First-principles data

compound  symmetry  system  theory  result
LaOSbZn  P4/nmm  temperature: 300  Boltzmann equation in the hybrid HSE06  direction-averaged lattice thermal conductivity κ_lat at 300 K from the HSE06 phonon BTE 3.59 W m⁻¹ K⁻¹; smallest principal value of the lattice thermal conductivity tensor at 300 K (HSE06) 1.82 W m⁻¹ K⁻¹; κL,max/κL,min (HSE06, 300 K) 2.5; HSE06 average phonon linewidth-to-frequency ratio at 300 K 2.6 %; off-diagonal fraction κOD/κL at 300 K from phonon Boltzmann transport at the HSE06 level 4.00 %
defect chalcopyrite Al2Te4Zn  -  -  hybrid DFT (HSE06)  enthalpy of formation -0.61 eV/atom